Computed values

- hexagonal Mg9Co2K (P6/mmm): DFT-LDA N(E) within ~0.4 eV of E_F 0.693 states/eV per atom, maximum local spin moment 0.000 μB
- monoclinic ordered Hf0.625Zr0.375N (Cm), -3% [010] uniaxial strain: AM05 N(E) within ~0.4 eV of E_F 0.286 states/eV per atom
- trigonal GaBAsSb (P3m1): DFT (PBEsol) N(E) within ~0.4 eV of E_F 0.109 states/eV per atom
- Si11C (Pm), +1% biaxial strain in the (001) plane, other dimensions held: SCAN N(E) within ~0.4 eV of E_F 0.040 states/eV per atom